Calculated properties

| formula | case | functional | remark | result |
|---|---|---|---|---|
| a 3-atom Mo cluster on bare monoclinic ZrO2(-111) | lowest form found, unreacted with the surface | r²SCAN+rVV10 | this method missed its lab check; a much lower form may have been missed; the flat form isn't level | E<sub>form</sub> per atom (vs. bulk metal) 2.88 eV; cohesive energy per atom of the adsorbed cluster, including its bonding to the surface, vs. free atoms (positive = bound) 3.11 eV |
| 5-atom Co cluster on bare CoSi2(111), ending in a Si-Co-Si trilayer | lowest form found, unreacted with the surface | r²SCAN+rVV10 | this method missed its lab check; the flat form isn't level; the reference is hcp Co, though this method puts fcc lower | E<sub>form</sub> per atom (vs. bulk metal) 0.13 eV |
| IrO<sub>2</sub>(110)-supported W_2 cluster (bare support) | lowest form found, unreacted with the surface | RPBE | the same calculation in r2SCAN+rVV10 missed its lab check; the thin slab distorts | E<sub>form</sub> per atom (vs. bulk metal) 1.26 eV; cohesive energy per atom of the adsorbed cluster, including its bonding to the surface, vs. free atoms (positive = bound) 6.40 eV |
| 6-atom titanium cluster adsorbed on the α-cristobalite SiO<sub>2</sub>(101) surface bearing 2.4 trimethylsiloxy and 2.4 OH groups per nm² | lowest form found, unreacted with the surface | PBEsol | the same calculation in r2SCAN+rVV10 missed its lab check; may include a change of the surface itself; an atom lies within the surface; a much lower form may have been missed; rests on an intact structure that is metastable against reacting with the surface; the flat form may be barely stable, or a saddle; the heaped form may be barely stable, or a saddle; the flat form isn't level | E<sub>form</sub> per atom (vs. bulk metal) 2.31 eV; cohesive energy per atom of the adsorbed cluster, including its bonding to the surface, vs. free atoms (positive = bound) 3.52 eV |
| a 3-atom Pd cluster on Ti(0001) | lowest form found, unreacted with the surface | r²SCAN+rVV10 | this method missed its lab check; the slab's magnetism may be an artefact; this method wrongly makes the bulk metal magnetic | E<sub>form</sub> per atom (vs. bulk metal) -0.73 eV |
| InP(110)-supported Mg_6 cluster (bare support) | lowest form found, unreacted with the surface | r²SCAN+rVV10 | this method missed its lab check; a larger cell may hold a lower, longer shape; the flat form isn't level | E<sub>form</sub> per atom (vs. bulk metal) 0.01 eV; cohesive energy per atom of the adsorbed cluster, including its bonding to the surface, vs. free atoms (positive = bound) 1.81 eV; energy to split into supported clusters of 3 and 3 atoms 0.01 eV |
| a 2-atom Pd cluster on 4H-SiC(0001), with one H on each top Si atom | lowest form found, including any reaction with the surface | r²SCAN+rVV10 | this method missed its lab check; it reacts with the surface, and a lower structure may well be missing; this method wrongly makes the bulk metal magnetic | E<sub>form</sub> per atom (vs. bulk metal) 1.20 eV |
| 5-atom Al cluster on TiN(111) terminated by a complete F layer at the positions of the next N layer | lowest form found, unreacted with the surface | r²SCAN+rVV10 | this method missed its lab check; a larger cell may hold a lower, longer shape; rests on an intact structure that is metastable against reacting with the surface; an idealized termination | E<sub>form</sub> per atom (vs. bulk metal) 1.76 eV; cohesive energy per atom of the adsorbed cluster, including its bonding to the surface, vs. free atoms (positive = bound) 1.98 eV; energy to split into supported clusters of 3 and 2 atoms 2.87 eV |
| RuAl(110)-supported Co_2 cluster (bare support) | lowest form found, unreacted with the surface | r²SCAN+rVV10 | this method missed its lab check; the program warned about an electronic state; the slab's magnetism may be an artefact; the reference is hcp Co, though this method puts fcc lower | E<sub>form</sub> per atom (vs. bulk metal) 0.91 eV |
| Nb_5 cluster on monolayer MoTe<sub>2</sub> | lowest form found, unreacted with the surface | rev-vdW-DF2 | the same calculation in r2SCAN+rVV10 missed its lab check | E<sub>form</sub> per atom (vs. bulk metal) 2.47 eV |
| Re_5 cluster on the clean m-HfO<sub>2</sub>(-111) surface | lowest form found, unreacted with the surface | PBEsol | the same calculation in r2SCAN+rVV10 missed its lab check | E<sub>form</sub> per atom (vs. bulk metal) 2.85 eV; cohesive energy per atom of the adsorbed cluster, including its bonding to the surface, vs. free atoms (positive = bound) 5.93 eV |
| Pd_4 cluster adsorbed on a freestanding MoS<sub>2</sub> monolayer with a top-side S vacancy concentration of 1/16 | lowest form found, unreacted with the surface | rev-vdW-DF2 | the same calculation in r2SCAN+rVV10 missed its lab check; the flat form isn't level | E<sub>form</sub> per atom (vs. bulk metal) 0.99 eV; cohesive energy per atom of the adsorbed cluster, including its bonding to the surface, vs. free atoms (positive = bound) 3.03 eV |